Meep, on r²SCAN with the gap of G0W0 from r²SCAN predicts that Ba₂RuH₆ (Fm3̄m) (gap: G0W0, wavelength: 193, period: 100, width: 30, height: 150) has a WGP extinction ratio at 193 nm of 36.6 dB and a WGP transmittance at 193 nm of 24 %.
Meep, on r²SCAN with the gap of HSE06 gives ScGaTi₂Sn₂Nb₂O₁₆ (P2) a WGP extinction ratio at 193 nm of 40.8 dB and a WGP transmittance at 193 nm of 26 %.
Meep, on r²SCAN+rVV10 with the gap of HSE06 gives Rb₈Ge₄Sb₄O₃S₁₃I₄ (P1) a WGP extinction ratio at 193 nm of 50.3 dB and a WGP transmittance at 193 nm of 27 %.
Meep, on r²SCAN+U with the gap of HSE06 gives LiCu₃Ti₂O₆ (C2/m) a WGP extinction ratio at 193 nm of 31.0 dB and a WGP transmittance at 193 nm of 28 %.
Meep, on r²SCAN with the gap of HSE06 predicts that MgAu₂O₄ (I4₁) has a WGP extinction ratio at 193 nm of 31.5 dB and a WGP transmittance at 193 nm of 28 %.
Meep, on r²SCAN with the gap of HSE06 predicts that SrYNiH₅ (P2₁/m) has a WGP extinction ratio at 193 nm of 33.0 dB and a WGP transmittance at 193 nm of 28 %.
Meep, on r²SCAN with the gap of HSE06 gives Mg₃GaN₃ (P2/m) (gap: HSE06, wavelength: 193, period: 100, width: 30, height: 150) a WGP extinction ratio at 193 nm of 38.2 dB and a WGP transmittance at 193 nm of 25 %.
Meep, on r²SCAN with the gap of HSE06 gives GaAl₃Se₆ (P3) a WGP extinction ratio at 193 nm of 34.4 dB and a WGP transmittance at 193 nm of 25 %.
Meep, on r²SCAN predicts that Gd₄MgRu (F4̄3m) has a WGP extinction ratio at 193 nm of 10.6 dB and a WGP transmittance at 193 nm of 24 %.
Meep, on r²SCAN with the gap of VASP's G0W0 from r²SCAN gives α-manganese(II) sulfide (gap: G0W0, wavelength: 193, period: 100, width: 30, height: 150) a WGP extinction ratio at 193 nm of 34.6 dB and a WGP transmittance at 193 nm of 25 %.
Meep, on r²SCAN with the gap of G0W0 from r²SCAN gives Ba5Nb4O15 (P-3m1) (gap: G0W0, wavelength: 193, period: 100, width: 30, height: 150) a WGP extinction ratio at 193 nm of 35.2 dB and a WGP transmittance at 193 nm of 20 %.
Meep, on r²SCAN with the gap of HSE06 predicts that CaY₄ReIr₂AlH₂₄ (R3m) has a WGP extinction ratio at 193 nm of 37.1 dB and a WGP transmittance at 193 nm of 23 %.
Meep, on r²SCAN with the gap of HSE06 predicts that Gd₃Y₅O₁₂ (P1) has a WGP extinction ratio at 193 nm of 9.1 dB and a WGP transmittance at 193 nm of 49 %.
Meep, on r²SCAN+D4 with the gap of HSE06 gives Nd₂HPO₂ (Cmcm) a WGP extinction ratio at 193 nm of 36.6 dB and a WGP transmittance at 193 nm of 20 %.
Meep, on r²SCAN with the gap of HSE06 predicts that Ga2AlV3O12 (P-1) has a WGP extinction ratio at 193 nm of 43.4 dB and a WGP transmittance at 193 nm of 28 %.
Meep, on r²SCAN+U with the gap of HSE06 gives wolframite-type manganese molybdate a WGP extinction ratio at 193 nm of 30.3 dB and a WGP transmittance at 193 nm of 29 %.
Meep, on r²SCAN gives Y₄Mg₃Ag₁₀ (Cmce) a WGP extinction ratio at 193 nm of 10.2 dB and a WGP transmittance at 193 nm of 24 %.
Meep, on r²SCAN with the gap of HSE06 predicts that gold monosulfide (Cccm) has a WGP extinction ratio at 193 nm of 37.4 dB and a WGP transmittance at 193 nm of 25 %.
Meep, on r²SCAN+U with the gap of HSE06 predicts that cadmium metavanadate (C2/m) has a WGP extinction ratio at 193 nm of 37.2 dB and a WGP transmittance at 193 nm of 25 %.
Meep, on r²SCAN with the gap of HSE06 gives K₄Ba₂Y₂Se₆IBr (Pm) a WGP extinction ratio at 193 nm of 51.7 dB and a WGP transmittance at 193 nm of 28 %.
Meep, on r²SCAN with the gap of HSE06 gives LiBa₄Ge₂ON₅ (P1) a WGP extinction ratio at 193 nm of 48.1 dB and a WGP transmittance at 193 nm of 28 %.
Meep, on r²SCAN with the gap of HSE06 gives CoMn₅S₄ (Pm) a WGP extinction ratio at 193 nm of 32.6 dB and a WGP transmittance at 193 nm of 27 %.
Meep, on r²SCAN with the gap of HSE06 gives Gd2Y2O4TeF2 (I4/mmm) (gap: HSE06, wavelength: 193, period: 100, width: 30, height: 150) a WGP extinction ratio at 193 nm of 40.9 dB and a WGP transmittance at 193 nm of 26 %.
Meep, on r²SCAN with the gap of HSE06 gives K₂GdScS₄ (P2/m) a WGP extinction ratio at 193 nm of 45.3 dB and a WGP transmittance at 193 nm of 28 %.
Meep, on r²SCAN+rVV10 gives Cu₃GeS₄ (I4̄2m) a WGP extinction ratio at 193 nm of 32.1 dB and a WGP transmittance at 193 nm of 26 %.
an index that was given by hand gives Gd2RuN3 (Immm) (gap: HSE06, wavelength: 193, period: 100, width: 30, height: 150) (remark: with an index that was given by hand) a WGP extinction ratio at 193 nm of 42.0 dB, a WGP transmittance at 193 nm of 27 %, a film refractive index at 193 nm of 2.25 and an optical constant k of the film at 193 nm of 1.26.
Meep, on r²SCAN with the gap of HSE06 gives Ca₂PdO₄ (Pbam) a WGP extinction ratio at 193 nm of 18.7 dB and a WGP transmittance at 193 nm of 28 %.
Meep, on r²SCAN with the gap of HSE06 gives Ba₃Sr₂Ge₂N₆ (C2/c) a WGP extinction ratio at 193 nm of 55.4 dB and a WGP transmittance at 193 nm of 28 %.
Meep, on r²SCAN+rVV10 with the gap of HSE06 gives GaSb₃O₆ (P2₁/c) a WGP extinction ratio at 193 nm of 40.4 dB and a WGP transmittance at 193 nm of 27 %.
Meep, on r²SCAN with the gap of HSE06 predicts that Sr₂La₃Nb₃O₁₄ (C2) has a WGP extinction ratio at 193 nm of 44.8 dB.
Meep, on r²SCAN+rVV10 with the gap of HSE06 predicts that InSb₃O₆ (Pbca) has a WGP extinction ratio at 193 nm of 47.6 dB and a WGP transmittance at 193 nm of 28 %.
Meep, on r²SCAN with the gap of HSE06 gives MnSnN₂ (Pna2₁) (gap: HSE06, wavelength: 193, period: 100, width: 30, height: 150) a WGP extinction ratio at 193 nm of 35.6 dB and a WGP transmittance at 193 nm of 24 %.